DFT results

[r²SCAN on r²SCAN+rVV10 geometries] clean (0001) face of Al2O3 in the alpha phase, surface Al atom (bonded to 3 O, and to N of the adsorbate; 0.3 Å above the adsorbate-free surface's top heavy atom) beside intact adsorbed HNMe2, coverage 0.73 per nm²: Bader charge on Al in the ground state = 2.46 e, Bader charge on Al in the core-hole state, including the charge of the hole = 2.94 e